First-principles data

r²SCAN+rVV10 gives Ge-substituted Hf₀.₅Zr₀.₅O₂ (monoclinic, P21/c) with a Ge cation fraction of 6.25% (clamped to the polar phase's (001) plane at -1% biaxial strain, in its own lowest orientation, one quasi-random Hf15Zr15Ge2O64 cell) a Born effective charge Z* of Ge (average) of 4.45 e, a Born effective charge Z* of Hf (average) of 5.16 e, a Born effective charge Z* of Zr (average) of 5.26 e and a Born effective charge Z* of O (average) of -2.58 e.
r²SCAN+rVV10 predicts that tetragonal ZrO₂:Ge (P42/nmc, Ge at 6.25% of cations) (clamped to the polar phase's (111) plane at +2% biaxial strain, in its own lowest orientation, one quasi-random Zr30Ge2O64 cell) (remark: the tetragonal cell is distorted, and is tetragonal only on average) has a Born effective charge Z* of Ge (average) of 3.90 e, a Born effective charge Z* of Zr (average) of 5.38 e and a Born effective charge Z* of O (average) of -2.64 e.
r²SCAN+rVV10 gives tetragonal P42/nmc ZrO₂ containing 12.5 substitutional Ge atoms per 100 cation sites (dopants successively filling adjacent cation sheets normal to the polar phase's [100] direction) (stress-free, Zr28Ge4O64 cell) (remark: the tetragonal cell is distorted, and is tetragonal only on average) a Born effective charge Z* of Ge (average) of 4.11 e, a Born effective charge Z* of Zr (average) of 5.40 e and a Born effective charge Z* of O (average) of -2.62 e.